First-principles data

r2SCAN run on Hg3Zn3Se2S4 (space group P-4m2, no. 115) finished: atomic volume = 23.6 Å^3/atom
r2SCAN+rVV10 run on lithium magnesium aluminum oxide (LiMg2AlO4) (space group Cmmm, no. 65) finished: atomic volume = 8.6 Å^3/atom
r2SCAN run on Sc-Hf-Ru-Ir compound ScHfRuIr (space group F-43m, no. 216) finished: atomic volume = 16.7 Å^3/atom
r2SCAN run on Hf2S (space group P-3m1), no spin finished: atomic volume = 19.3 Å^3/atom